Compound  Space group  Theory  Volume [Å^3/atom]
monoclinic Cs<sub>4</sub>Ta<sub>2</sub>Ni<sub>3</sub>Zn<sub>2</sub>As<sub>7</sub>  Pm, No. 6  r2SCAN+rVV10  25.9